[a mean-field microkinetic model on RPBE//rev-vdW-DF2 (worse than guessing on published processes)] thermal ALD of Ru on Ru(0001) from Ru(dmpd)2, then (CH3)3CNH2, doses: 10 Pa for 2 s then 100 Pa for 10 s, with 5 s purges, dmpd: 2,4-dimethylpentadienyl (remark: this model missed its lab check; the model has no sink for the precursor's carbon, so any that stays limits growth; no growth of Ru; that may be false, as this functional puts deposition too far uphill): net Ru deposition per ALD cycle at 100 °C = 0.00 atoms/nm², net Ru deposition per ALD cycle at 200 °C = 0.00 atoms/nm²